{"compound": "gas-phase ligand exchange WOF₄ + CH₃CH(CH₃)OH → WO(CH₃CH(CH₃)O)F₃ + HF", "method": "ωB97X-D3(BJ)", "length of the reacting W–F bond in the first reactant [Å]": 1.85, "Mayer bond index for the W-F bond that reacts in the first reactant": 1.02, "W Hirshfeld charge (first reactant) [e]": 1.01, "separation between the H and O atoms of the second reactant's reacting bond [Å]": 0.96, "BO_Mayer(H–O) of the reacting bond in reactant 2": 0.98}
{"compound": "product complex of the vapor-phase ligand redistribution WO(CH₃)F₃ + Al(CH₃)₃ → WO(CH₃)₂F₂ + Al(CH₃)₂F", "system": "2S+1 = 1", "method": "ωB97X-V", "r_W–F (bond cleaved in the reaction) [Å]": 2.20, "MBO of the W–F bond that breaks in the reaction": 0.33, "r_Al–C (bond cleaved in the reaction) [Å]": 3.37, "MBO of the Al–C bond that breaks in the reaction": 0.00, "distance between the W and C atoms that become bonded in the reaction [Å]": 2.12, "MBO of the W–C bond that forms in the reaction": 1.10}